Compound  Space group  Functional  Result
HgMnO3  P-1  r2SCAN+U  number of 5d electrons per mercury atom in filled states 9.9; DOS-weighted average of E − E_VBM over occupied Hg 5d states -5.17 eV; number of 3d electrons per manganese atom in filled states 4.8; DOS-weighted average of E − E_VBM over occupied Mn 3d states -3.64 eV; number of 2p electrons per oxygen atom in filled states 5.0; DOS-weighted average of E − E_VBM over occupied O 2p states -2.78 eV
Nb2Fe3Ge  R-3m  r2SCAN  partial DOS of Nb 4d states at E_F per eV and Nb atom 1.42; partial DOS of Fe 3d states at E_F per eV and Fe atom 0.83; partial DOS of Ge 4s states at E_F per eV and Ge atom 0.023; partial DOS of Ge 4p states at E_F per eV and Ge atom 0.23
NaCrCl4  C2/c  r2SCAN+U+rVV10  ⟨q_Bader⟩(Na) 0.88 e; ⟨q_Bader⟩(Cr) 1.67 e; ⟨q_Bader⟩(Cl) -0.64 e
C38H28N2O8  P-1  r2SCAN+rVV10  E(VB) − E(VB−1) 0.00 eV
ScPtGa5  P4/mmm  r2SCAN  free-carrier plasma energy without interband screening 5.96 eV; lowest unscreened intraband plasma energy over electric-field directions 4.12 eV; energy of the lowest-lying plasmon 14.77 eV; total solar absorptance of an opaque surface 36 %; visible light transmittance of a 10 nm film 17 %; width of the hyperbolic region 0.00 eV
CsCuPaSe3  Cmcm  r2SCAN+rVV10 shifted to the HSE06 gap  n_∞ 2.34; optical permittivity ε_opt 5.46; refractive index at a wavelength of 589 nm 2.52; birefringence in the long-wavelength limit 0.219; birefringence value (Δn) at λ = 589 nm 0.361; direct absorption edge (α = 1 μm⁻¹) 2.20 eV
WCr5Ir6  P2/m  r2SCAN  electronic density of states N(E_F) with SO coupling 0.79 per eV per atom; E_coh with spin-orbit coupling 5.54 eV atom⁻¹
Ca2IrC  P4/mmm  r2SCAN  real relative permittivity (n² − k²) at 633 nm 0.39; imaginary permittivity ε″ at 633 nm 8.7